DFT results

Co₃NiSi₈ (P4/mmm, no. 123), Si-site As (next to 2 Co and 2 Ni), 1 out of 32 by DFT-PBEsol -> density of states within about 0.4 eV of the Fermi energy 0.270 states/eV per atom